HfSnO4 (space group P-4m2, No. 115) by mBJ -> hole effective mass mh* harmonically averaged over directions 1.797 m₀
ScInN2 (space group R-3m, No. 166), uniaxial strain ∥ [0001]: -1.5% by DFT-PBEsol (remark: doubtful) -> hole effective mass mh* harmonically averaged over directions 0.607 m₀
Sc2YAlO6 (space group Cm) by DFT-PBE (remark: doubtful) -> hole effective mass mh* harmonically averaged over directions 1.232 m₀
CdMgC2S6 (space group R-3, No. 148), biaxially strained by +1% in the (0001) plane by DFT-PBE -> hole effective mass mh* harmonically averaged over directions 1.167 m₀, energy difference ΔE with respect to the unstrained lattice 1.154 meV/atom, average in-plane stress (tensile positive) 0.967 GPa